Within GGA-PBEsol, SnIn4Se8 (R3m) is found to have a N(E) within ~0.4 eV of E_F of 0.391 states/eV per atom.

Within LDA, carbon diselenide (CSe2) (Pna21) is found to have a computed lowest direct band-gap energy E_dir of 1.934 eV.

Within GGA-PBEsol, Mg6SSeTe4 (P3m1) (+1.12% shear strain between [0001] and [11-20]) is found to have an orientationally averaged effective hole mass (harmonic average) of 0.551 m_e, a ΔE vs. the undeformed cell of 0.124 meV atom⁻¹ and a tangential stress of 0.118 GPa.

Within rVV10, Co5B2 (Cmmm) (remark: doubtful: it relaxed to a cell whose proportions differ from the given one's by over 8%) is found to have a formation energy per atom of -0.06 eV per atom.

Within rev-vdW-DF2, ZnCu2O4 (I41/a) is found to have a computed band gap of 0.63 eV.

Within PET-OMat-S (machine-learned potential), Ni2AuCuSn4 (P312) is found to have a formation energy per atom of -0.18 eV per atom.

AgNiRu2Co2 (Amm2) was studied in SevenNet-0 (machine-learned potential), where its formation energy per atom equals 0.30 eV per atom.

ZnHf8 (I4/mmm) was studied in PET-OMat-S (machine-learned potential), where its C44 equals 62.38 GPa, its Hill-averaged Poisson ratio equals 0.310, its polycrystalline longitudinal sound velocity equals 3.408 km/s, its polycrystalline transverse sound velocity equals 1.788 km/s and its Debye characteristic temperature from elastic data equals 213.9 K.